a-InGaZnO4 (low density, 5.24 g/cc), H atom (neighbours In at 1.75 Å (which has 5 O); nearest O at 2.59 and 2.74 Å) at interstitial H (charge -1; as H on metal; nearest metals In at 1.7 Å, Ga at 2.7 Å, Zn at 3.0 Å, Zn at 3.3 Å and Ga at 3.5 Å) by HSE06 on r²SCAN geometries (remark: such values missed their lab check, which had only other elements; a learned potential made the glass; usually not the lowest form at this charge) → quadrupole coupling C_Q of ²H 0.057 MHz, field-gradient asymmetry η 0.06
amorphous 1:3:6 indium-gallium-zinc oxide, H atom (of a hydroxyl; nearest O at 0.970 and 2.22 Å; its O has Zn at 1.97 Å (which has 4 O), In at 2.15 Å (5 O)) at interstitial H (charge +1; as a hydroxyl; nearest metals Zn at 2.5 Å, In at 2.5 Å, Zn at 2.8 Å, In at 2.8 Å and Zn at 2.8 Å) by r2SCAN (remark: such values missed their lab check, which had only other elements; a learned potential made the glass) → quadrupole coupling C_Q of ²H 0.283 MHz, field-gradient asymmetry η 0.08